First-principles data

tetragonal rutile tin(IV) oxide, substitutional zinc on the tin site (ZnSn), defect charge of -2 by DFT-r2SCAN (remark: such values missed their lab check, which had only other elements) -> initial-state Sn 3d core-level binding-energy shift relative to the perfect crystal, averaged over 2 atoms 3.1 Å from the defect center -0.98 eV, initial-state Sn 3d core-level binding-energy shift relative to the perfect crystal, averaged over 3 atoms 3.7 Å from the defect center -0.74 eV